First-principles data

Calcium on the gallium site ($\mathrm{Ca_{Ga}}$) in wurtzite GaN (P6$_3$mc, No. 186) (charge +1, spin 1, about Cs symmetry, nucleus: Ga with 4 N at 1.91 to 1.98 Å, 1.98 Å from the atom with the most spin, mean of 2 alike) was studied in HSE06 (remark: the isotropic part lacks core polarization), where its isotropic hyperfine parameter a(⁶⁹Ga) equals -42.9 MHz and its dipolar hyperfine coupling T(⁶⁹Ga) (A∥ = A$_{iso}$ + 2T) equals 0.93 MHz.
An ordered monolayer of the phosphonic acid C6H2F5O3P (R-PO(OH)2 → RPO3H* + ½ H2, R = pentafluorophenyl) on pristine (110) facet of W (3.54 molecules per nm², 2 per cell) was studied in rev-vdW-DF2, where its avg. no. of bonds to substrate equals 3 per molecule and its average adsorbate–substrate bond length d(O–W) equals 2.27 Å.
Within ωB97M-V/C-PCM//B3LYP-D4, the NH$_3$-promoted aqueous hydrolysis of the B–O bond in the borosilicate glass model cluster BF$_2$–OSi(OH)$_3$ (3 further explicit waters, etchant at 1 mol/L, associative path) (remark: this method missed its lab check; no saddle was found, so a constrained structure stands in for it) is found to have a G$_{rel}$ of the 3rd TS (B-O bond-breaking step, T = 25 °C, zero at isolated reactants) of 7.9 kJ mol⁻¹.
Within r²SCAN+rVV10//rev-vdW-DF2, the reaction H2* → 2 H* on Mo(110) precovered with 1.7 PhMe per nm² (1.75 nm² cell) (remark: not checked against measurements; the search may have missed a lower arrangement of the layer) is found to have a reaction energy E$_{rxn}$, non-interacting separate adsorbates of -1.20 eV.
a near-interfacial Ti_i defect in the SiO$_2$-on-Si(001) structure (model #2) (1.0 Å into the Si from interface 1, bonded to 3 O + 1 Si at charge +2, bonded to 3 O + 1 Si at charge -1) was studied in HSE06 (remark: one site in one model; not converged with the cell's size), where its U_eff (q = +1) equals 1.82 eV.
The reaction HfI4* → HfI4(g) at the added Hf atom (originally bonded to 6 F) on HfF4(100) with one added HfF4 unit (1.52 nm² cell) was studied in RPBE//r²SCAN+rVV10 (remark: not checked against measurements), where its desorption energy of the volatile etch product equals -0.57 eV.
a pristine Si–O bond near the a-HfO$_2$/a-SiO$_2$ interface (structural model 2) (0.7 Å into the amorphous SiO2 from interface 1, total charge 0, reaction: Si-O + H2 → Si-H + H-O) was studied in r²SCAN+rVV10 + transition-state theory with a kT/h prefactor (remark: one path at one site in one model; an end point may not be fully relaxed; may include a change elsewhere in the stack; not checked against measurements), where its log10(k$_{forward}$ [s⁻¹]), ZPE included, at 125 °C equals -22.4, its log10(k$_{forward}$ [s⁻¹]), ZPE included, at 400 °C equals -7.8, its zero-point-corrected log10 of the reverse reaction rate in s⁻¹ at 125 °C equals 6.3 and its zero-point-corrected log10 of the reverse reaction rate in s⁻¹ at 400 °C equals 9.3.
Within PBEsol ΔSCF on HSE06 geometries, a Si atom (bonded to 2 Si at 2.37 to 2.50 Å and 1 Ge at 2.42 Å; 2.0 Å from the defect's centre; 2.1 Å into the Si0.5Ge0.5 from the interface) at a Ge vacancy (charge -1; spin moment 1 μB; 3.5 Å into the Si0.5Ge0.5 from the interface) in a stack of pseudomorphic Si$_{0.5}$Ge$_{0.5}$ layer on the Si(001) substrate (remark: atoms' shifts narrowly missed their lab check; one small model of the interface; the frozen core made Si's shifts 12% too large in test molecules) is found to have a Si 2p ΔBE (initial-state part, ref. mean BE inside Si$_{0.5}$Ge$_{0.5}$ without the defect) of 0.20 eV.
An O atom (neighbours Ga at 1.86 Å (which has 4 O), In at 2.02 Å (4 O), In at 2.34 Å (5 O); 1.7 Å from the defect) at an O vacancy (charge +2; the missing O was bonded to 2 In and 1 Ga; nearest metals In at 1.6 Å, Ga at 2.6 Å, In at 2.6 Å, Ga at 3.1 Å and Ga at 3.6 Å) in amorphous In-Ga-O with In:Ga = 1:2 (1 eV broadening, energy scale calibrated to ZnO's measured peak) was studied in LAK with a full core hole on r²SCAN geometries (remark: not checked against measurements; a learned potential made the glass; includes a lasting rearrangement of the glass), where its O K-edge XAS peak cross-section (1st of 2 peaks) equals 1.00 Mb and its O K-edge absorption cross section at the 2nd of 2 peaks equals 0.65 Mb.
Within r²SCAN-D4//ωB97X-D3(BJ), the reactant complex of the gas-phase protolysis WO2Cl2 + CH3C(O)OH → WO2(CH3C(O)O)Cl + HCl (singlet) (remark: not checked against measurements) is found to have a ΔH_298 with respect to the isolated reactants of -71.8 kJ mol⁻¹.
Within PBEsol ΔSCF on r²SCAN+rVV10 geometries, a C atom (bonded to N and 3 C; one of 2 alike) of intact adsorbed SiH2(NHtBu)2 on clean (100)-oriented MgO surface (coverage 0.71 per nm²) (remark: its lab check passed, but had no case like this) is found to have an E$_B$(C 1s) (adsorbate-free surface E$_{vac}$ = 0, calibrated to one experimental line) of 290.66 eV.
Within DD-PBE0 on HSE06 geometries, B on Si's site next to C on N's site in Si2N2O (Cmc21) (charge -1, spin 1/2, about C1 symmetry, nucleus: O with 2 Si at 1.62 to 1.64 Å, 2.8 Å from the atom with the most spin) is found to have an isotropic hyperfine parameter a for ¹⁷O of -21.4 MHz, an electron–nuclear dipolar coupling constant T for ¹⁷O (A∥ = A$_{iso}$ + 2T) of -2.72 MHz, a ¹⁷O nuclear quadrupole coupling e²Qq/h of -5.36 MHz and a spin-up minus spin-down electron count in the atom's Voronoi cell of 0.020 electrons.
Within PBEsol, polar orthorhombic Hf$_{0.5}$Zr$_{0.5}$O$_2$ (space group Pca2_1) with 6.25% of the cations replaced by Al and 6.25% by Ta (clamped to the polar phase's (001) plane at +2% biaxial strain, in its own lowest orientation, one quasi-random Hf14Zr14Al2Ta2O64 cell) (remark: not checked against measurements) is found to have a min(a$_{pc}$, b$_{pc}$, c$_{pc}$) of 4.944 Å, a middle pseudocubic lattice parameter of 5.096 Å and a longest edge of the pseudocubic cell of 5.348 Å.
an adsorbed Ag monomer on compressively strained Cu(110) (3%, biaxial) was studied in transition-state theory on PBEsol with r²SCAN+rVV10's prefactor (remark: not checked against measurements), where its hopping rate per path in the second easiest direction at 25 °C equals 0.00038 s⁻¹, its hopping rate per path in the second easiest direction at 100 °C equals 0.59 s⁻¹, its hopping rate per path in the second easiest direction at 250 °C equals 2600 s⁻¹ and its hopping rate per path in the second easiest direction at 400 °C equals 270000 s⁻¹.
Within RPBE//rev-vdW-DF2, Si$_3$H$_8$(ads) → SiH$_3$SiHSiH$_3$(ads) + H(ads) over O-precovered (12.3 per nm²) Ru/Si-terminated RuSi(110) of the CsCl type (0.97 nm² cell) (remark: the surface itself rearranges; the layer rearranges into a lower form than its reference; an adsorbed state may be short-lived; it may split as it lands; the layer has a lower arrangement that the search missed; the barrier may be too high, as the path starts above the reactants' lowest state; counts from the reactant's rearranged layer; the top may be too high, as its layer is in a higher form than the reactant's; the search may have missed a lower arrangement of the layer; may include a further rebuilding of the surface; a lower path, on which other bonds change too, may exist; the reactant is unbound in this method, so this means little) is found to have an E$_{TS}$ − E$_{IS}$, with the adsorbed reactant as initial state of 0.89 eV.
the reactant adduct in the vapor-phase protolysis step Ta(CH$_3$)$_3$Cl$_2$ + CH$_3$SH → Ta(CH$_3$S)(CH$_3$)$_2$Cl$_2$ + CH$_4$ (singlet) was studied in PW6B95-D3(BJ)//ωB97X-D3(BJ) (remark: not checked against measurements), where its ΔH_298 with respect to the isolated reactants equals -23.3 kJ mol⁻¹.
Within HSE06, a vacancy–germanium defect pair ($\mathrm{V_{O}}$–$\mathrm{Ge_{Y}}$) in cubic Y$_2$O$_3$ (charge 0, spin 1/2, on the Y site with 6 O at a mean 2.28 Å, about C1 symmetry, nucleus: O with 3 Y at 2.14 to 2.23 Å, 3.0 Å from the atom with the most spin) (remark: this charge is never the stable one) is found to have an isotropic hyperfine parameter a for ¹⁷O of -30.4 MHz, an electron–nuclear dipolar coupling constant T for ¹⁷O (A∥ = A$_{iso}$ + 2T) of -5.85 MHz, a ¹⁷O nuclear quadrupole coupling e²Qq/h of -1.51 MHz, a quadrupolar asymmetry parameter η$_Q$ of 0.84, a spin-up minus spin-down electron count in the atom's Voronoi cell of 0.052 electrons and a s-orbital spin population in the atom's PAW sphere of 0.004 electrons.
Within r²SCAN+rVV10, a surface F atom (bonded to Hf; 0.5 Å below the adsorbate-free surface's top heavy atom) beside intact adsorbed H2S on monoclinic HfO$_2$(-111) fluorinated to 18.3 F atoms/nm² (coverage 0.76 per nm²) (remark: the surface is metastable, as it has a lower form; a bond of the surface opens) is found to have an interatomic distance between bonded F and Hf atoms of 1.91 Å.
An N atom (in a molecule with no bond to the surface; bonded to 2 C and W; one of 2 alike) of intact adsorbed W(NtBu)2(NMe2)2 on α-cristobalite SiO2(101) with 2.4 OSiMe3 and 2.4 OH per nm² (coverage 0.61 per nm²) was studied in r²SCAN ΔSCF on r²SCAN+rVV10 geometries (remark: its lab check passed, but had no case like this; one of several forms of this termination), where its E$_B$(N 1s) (adsorbate-free surface E$_{vac}$ = 0, calibrated to one experimental line) equals 402.47 eV.
zinc atom replacing nickel at the Σ3 [1-10](111) symmetric tilt grain boundary in NiAl of CsCl type (one solute atom per 0.57 nm²) was studied in r2SCAN (remark: not checked against measurements; the fracture surfaces are metastable), where its change in ideal work of separation per segregant atom, Rice-Wang thermodynamic model, segregant at its most favourable site on either fracture surface (negative if embrittling) equals -0.90 eV, its Δ(2γ_int), solute at its most stable site on either fracture surface equals -0.25 J/m² and its fracture-surface segregation energy, lowest over the sites of both surfaces, relative to substitutional solute in bulk NiAl (negative = attractive) equals -1.42 eV.
A silicon–boron defect pair ($\mathrm{Si_{N}}$–$\mathrm{B_{Si}}$) in β-Si$_3$N$_4$ (on the N site with 3 Si neighbours at a mean 1.74 Å, net spin 1 μB at charge -1 and 0 μB at charge -2, in a metastable form at charge -1) was studied in r2SCAN (remark: one charge is never the lowest (negative U); the same atoms are lower as another defect; this method missed its lab check), where its (−/2−) double acceptor level above the valence band equals 2.92 eV and its (−/2−) double acceptor level below the conduction band equals 2.07 eV.
Within r2SCAN, BaF$_2$ (Fm-3m, No. 225) (fluorite-type structure, in tension along [110], other stresses relaxed) (remark: on a k-mesh that may miss the band edges; past the first instability in r2SCAN) is found to have a theoretical band gap at 17.5% tensile strain of 6.78 eV, a theoretical band gap at 20% tensile strain of 6.68 eV, a theoretical band gap at 22.5% tensile strain of 6.58 eV, a theoretical band gap at 25% tensile strain of 6.48 eV, a theoretical band gap at 27.5% tensile strain of 6.38 eV and a theoretical band gap at 30% tensile strain of 6.29 eV.
Within r²SCAN+rVV10 on r²SCAN geometries, (111) cleavage through a layer of substitutional N on Si sites in CoSi$_2$ (Fm-3m, No. 225) (fluorite-type structure, 2.05 N per nm² or 1 per 4 primitive cells of the plane, neutral cell, cut between atomic planes 1.53 Å apart, with Si outermost on both sides) (remark: not checked against measurements; r2SCAN probably overstates the clean faces' magnetism) is found to have a change in rigid work of separation per N atom relative to the pure crystal of 0.01 eV, a critical stress σ$_c$ for rigid cleavage, estimated at the r²SCAN peak-stress opening of 32.5 GPa and a relative change in maximum cleavage stress with respect to the pristine crystal, estimated at the separation where the r²SCAN traction peaks of 2.1 %.
a single F atom on a freestanding 1H-MoS$_2$ monolayer with one S vacancy in the top surface (where it lands from above) was studied in RPBE-D3(0) on r²SCAN+rVV10 geometries, where its total magnetization equals 1 Bohr magnetons.